First-principles data

We ran DFT-r2SCAN on Pt3Pd2Ga (C2/m) and found that its energy of formation is -0.27 eV/atom.